Calculated properties

ωB97M-V//ωB97X-D3(BJ) run on gas-phase dissociation Mo(CO)4(py)⁺ → Mo(CO)3(py) + CO⁺, py: pyridine (remark: not checked against measurements; far from the other functionals) finished: 0 K dissociation energy = 8.92 eV
ωB97M-V//ωB97X-D3(BJ) run on gas-phase dissociation MoCl3(NCMe)⁻ (rearranged) → MoCl2(NCMe)⁻ + Cl, NCMe: acetonitrile (remark: not checked against measurements; the ion may have a lower form; a ground state's spin is unsure) finished: 0 K dissociation energy = 3.82 eV
ωB97M-V//ωB97X-D3(BJ) run on gas-phase dissociation Co(CO)2(NO)(NMe3)⁻ (in loosely held pieces) → Co(CO)2(NMe3) + NO⁻ (remark: not checked against measurements; spin-contaminated) finished: 0 K dissociation energy = 2.22 eV
ωB97M-V//ωB97X-D3(BJ) run on gas-phase dissociation RhCp(vtms)(CO)⁺ → RhCp(CO) + SiMe3(vinyl)⁺, vtms: vinyltrimethylsilane (remark: not checked against measurements; a ground state's spin is unsure) finished: 0 K dissociation energy = 4.30 eV
ωB97M-V//ωB97X-D3(BJ) run on gas-phase dissociation WHEt5⁺ (rearranged) → WEt5⁺ + H (remark: not checked against measurements) finished: 0 K dissociation energy = 2.71 eV
ωB97M-V//ωB97X-D3(BJ) run on the gas-phase dissociation S(NMe2)2⁺ → S(NMe2)⁺ + NMe2 (remark: not checked against measurements) finished: 0 K dissociation energy = 2.53 eV
ωB97M-V//ωB97X-D3(BJ) run on gas-phase dissociation Hf(CF3)(NMe2)3⁻ → Hf(NMe2)3⁻ + CF3 (remark: not checked against measurements; the ion is at best metastable; a dipole-bound anion wouldn't show in this basis) finished: 0 K dissociation energy = 3.60 eV
ωB97M-V//ωB97X-D3(BJ) run on the gas-phase dissociation S(OEt)2⁻ → S(OEt) + OEt⁻ (remark: not checked against measurements) finished: 0 K dissociation energy = 1.17 eV
ωB97M-V//ωB97X-D3(BJ) run on gas-phase dissociation Ti(C5Me5)H3⁻ → Ti(C5Me5)H2⁻ + H (remark: not checked against measurements) finished: 0 K dissociation energy = 2.65 eV
ωB97M-V//ωB97X-D3(BJ) run on unimolecular gas-phase decomposition of the rearranged MoCl5(NiPr2) monocation to MoCl4(NiPr2) + Cl⁺ (remark: not checked against measurements; the ion is at best metastable) finished: 0 K dissociation energy = 5.58 eV
ωB97M-V//ωB97X-D3(BJ) run on the gas-phase dissociation PdCl2(tmeda)⁻ → PdCl(tmeda)⁻ (rearranged) + Cl, tmeda: tetramethylethylenediamine (remark: not checked against measurements) finished: 0 K dissociation energy = 3.83 eV
ωB97M-V//ωB97X-D3(BJ) run on gas-phase dissociation Ta(NtBu)(NMe2)2⁺ → Ta(NtBu)(NMe2) + NMe2⁺ (rearranged) (remark: not checked against measurements) finished: 0 K dissociation energy = 3.74 eV
ωB97M-V//ωB97X-D3(BJ) run on gas-phase dissociation TiF4(NCMe)⁻ (in loosely held pieces) → TiF3(NCMe)⁻ (rearranged) + F, NCMe: acetonitrile (remark: not checked against measurements; the ion may have a lower form) finished: 0 K dissociation energy = 5.17 eV
ωB97M-V//ωB97X-D3(BJ) run on the gas-phase dissociation VCp(OH)⁻ → V(OH) + Cp⁻ (remark: not checked against measurements; the ion is at best metastable) finished: 0 K dissociation energy = 2.50 eV
ωB97M-V//ωB97X-D3(BJ) run on gas-phase dissociation AlMe2(NC4H8)⁻ → AlMe(NC4H8) + CH3⁻, ligand: pyrrolidino (remark: not checked against measurements; the ion is at best metastable) finished: 0 K dissociation energy = 3.35 eV
ωB97M-V//ωB97X-D3(BJ) run on gas-phase dissociation Pt(CO)2(thf)⁺ → Pt(CO)(thf) + CO⁺, thf: tetrahydrofuran (remark: not checked against measurements) finished: 0 K dissociation energy = 7.73 eV
ωB97M-V//ωB97X-D3(BJ) run on bond cleavage in isolated LaCl2(NiPr2)⁻ giving LaCl2 + NiPr2⁻ (remark: not checked against measurements) finished: 0 K dissociation energy = 3.94 eV
ωB97M-V//ωB97X-D3(BJ) run on gas-phase dissociation Te(NEt2)(OH)⁺ → Te(NEt2) + OH⁺ (remark: not checked against measurements; the ion is at best metastable) finished: 0 K dissociation energy = 8.32 eV
ωB97M-V//ωB97X-D3(BJ) run on gas-phase dissociation Zn(SMe)2⁺ → Zn(SMe) + SMe⁺ (rearranged) (remark: not checked against measurements) finished: 0 K dissociation energy = 2.44 eV
ωB97M-V//ωB97X-D3(BJ) run on gas-phase dissociation NbF5(py)⁺ → NbF5 + pyridine⁺, py: pyridine (remark: not checked against measurements) finished: 0 K dissociation energy = 0.24 eV
ωB97M-V//ωB97X-D3(BJ) run on gas-phase dissociation CoCp(C2Me2)⁻ → CoCp⁻ + MeC≡CMe, C2Me2: 2-butyne (remark: not checked against measurements; a structure keeps a stray imaginary mode) finished: 0 K dissociation energy = 1.87 eV
ωB97M-V//ωB97X-D3(BJ) run on gas-phase dissociation PtCl2(cod)⁻ → PtCl(cod)⁻ (rearranged) + Cl, cod: 1,5-cyclooctadiene (remark: not checked against measurements) finished: 0 K dissociation energy = 3.08 eV
ωB97M-V//ωB97X-D3(BJ) run on gas-phase dissociation BMe3(SMe2)⁺ → BMe2(SMe2) + CH3⁺ (remark: not checked against measurements) finished: 0 K dissociation energy = 5.13 eV
ωB97M-V//ωB97X-D3(BJ) run on gas-phase dissociation SiCl(NMe2)⁺ → SiCl + NMe2⁺ (rearranged) (remark: not checked against measurements) finished: 0 K dissociation energy = 1.19 eV